An indium substitutional on aluminum (In_Al) (site 1 of 3) in Ni4AuAl3 (space group P4/mmm) (1 in 12) was studied in r2SCAN+SOC, where its density of electronic states g(E) within roughly 0.4 eV on either side of the Fermi level equals 0.476 states/eV per atom.